compound	space group	system	method	enthalpy of formation [eV per atom]	measured
HgNb$_{2}$O$_{6}$	No. 60	-	r2SCAN meta-GGA	-2.34	-
Lu2Se3	Fddd	-	r2SCAN meta-GGA	-2.10	-
Cu$_{3}$AlS$_{4}$	No. 215	-	r2SCAN meta-GGA	-0.63	-
ScHfN	No. 156	-	r2SCAN meta-GGA	-1.36	-
In$_{3}$Se$_{2}$S$_{2}$	No. 12	-	r2SCAN+rVV10	-0.68	-
GeSb$_{4}$Te$_{4}$	No. 164	-	r2SCAN+rVV10	-0.07	-
Hf4BN3	Pm-3m	-	r2SCAN meta-GGA	-1.67	-
NaLaOsH6	F-43m	-	r2SCAN meta-GGA	-0.59	-
Mg$_{3}$ZnTe$_{4}$	No. 31	-	r2SCAN meta-GGA	-0.93	-
Li2Mn3I8	R-3m	-	r2SCAN+rVV10	-0.93	-
L21 Ni$_{2}$CuSn	-	-	r2SCAN meta-GGA	-0.09	-
PaTc$_{2}$Ga	No. 225	-	r2SCAN meta-GGA	-0.28	-
NaLiAu2Ge2	Pmn21	-	r2SCAN meta-GGA	-0.31	-
CsFe(SO$_{4}$)$_{2}$	No. 147	-	r2SCAN+U	-1.80	-
Zn$_{4}$Cr$_{3}$Sb(P$_{2}$O$_{7}$)$_{4}$	No. 1	-	r2SCAN+U	-2.22	-
MgCd16Zn16Te24Se8	P1	no spin	r2SCAN+rVV10	-0.55	-
Ba$_{24}$Ge$_{7}$WO$_{40}$	No. 119	-	r2SCANh	-2.71	-
Mn6Ga29	P-1	-	r2SCAN meta-GGA	-0.07	-
MgGeTeO6	P42nm	-	r2SCAN meta-GGA	-1.80	-
Zr3WN6	Ia-3	-	r2SCAN meta-GGA	-1.39	-
Cu$_{7}$Ge	No. 225	-	r2SCAN meta-GGA	0.01	-
NbTeSe	No. 160	-	r2SCAN meta-GGA	-0.77	-
Pd4Zn	R-3m	-	r2SCAN meta-GGA	-0.21	-
CaHg$_{2}$ZnTe$_{4}$	No. 82	-	r2SCAN+rVV10	-0.57	-
chalcopyrite ZGP	-	-	r2SCAN+rVV10	-0.28	formation enthalpy -96.7 kJ/mol
SrCa$_{24}$Mg$_{7}$O$_{32}$	No. 69	-	r2SCAN0	-3.07	-
BaCd$_{2}$O$_{3}$	No. 59	-	HSE06 hybrid DFT	-1.56	-
Sr2Al2SiO7	P21	-	HSE06 hybrid DFT	-3.17	Sr2Al2SiO7 (P-421m): formation enthalpy -941.83 kcal/mol (298 K)
Co$_{8}$InO$_{4}$(PO$_{4}$)$_{3}$F$_{4}$	No. 1	-	r2SCAN+U	-1.90	-
AuCd8Zn7Sn16Sb32	P-4	-	r2SCAN+rVV10	-0.05	-
SrRhGa6	P4/mmm	-	r2SCAN meta-GGA	-0.50	-
Ti$_{3}$Nb$_{2}$C$_{4}$	No. 12	-	r2SCAN meta-GGA	-0.86	-